DFT results

Within r²SCAN, the Ru-Ir compound RuIr2 (P-3m1) is found to have a formation energy of -0.02 eV/atom.
Within r²SCAN, the scandium gallium oxide Sc9Ga3O2 (P-3m1) is found to have a formation energy of -1.27 eV/atom.
CrB-type LaGa was studied in r²SCAN, where its formation energy equals -0.69 eV/atom.
Within revTPSS, MgAg5 (Cmmm) is found to have a formation energy of -0.10 eV/atom.
Within r²SCAN, Mn2CrSbO6 (P21/c) is found to have a formation energy of -1.94 eV/atom.
Within r²SCAN, Sr6ScGa(BO3)6 (R-3) is found to have a formation energy of -3.04 eV/atom.
Within r2SCAN+rVV10, SnSbTe3 (P21/m) is found to have a formation energy of -0.17 eV/atom.
the zirconium selenide Zr2Se3 (R-3) was studied in r²SCAN, where its formation energy equals -1.57 eV/atom.
Within r²SCAN, the Sc-Ni-Bi compound Sc4NiBi2 (I4/mcm) is found to have a formation energy of -0.64 eV/atom.
Within r2SCAN+rVV10, CsCdIn3 (I4mm) is found to have a formation energy of -0.17 eV/atom.
the calcium chromium oxide CaCr2O6 (C2/m) was studied in r2SCAN+U, where its formation energy equals -2.14 eV/atom.
Within HSE, potassium scandium double tungstate (C2/m) is found to have a formation energy of -2.46 eV/atom.